vacant O site near the boundary between non-crystalline HfO₂ and non-crystalline InGaZn₄O₇, mixed Ga/Zn coordination (1 Ga, 3 Zn), 2.7 Å inside a-InGaZn₄O₇ from interface 1; HSE06 hybrid DFT (remark: one site in one model; this method missed its lab check); isotropic Zn-67 hyperfine coupling of the atom with the most spin (charge state +1) 259.7 MHz